DFT results

pair of neutral Ar and Re atoms in vacuum, most stable electronic state found, E = 0 for the dissociated atoms
functional: scalar-relativistic ωB97M-V
remark: not checked against measurements
interaction energy (0.7 Å apart): 598.0 eV
interaction energy (0.8 Å apart): 363.6 eV
interaction energy (0.9 Å apart): 225.2 eV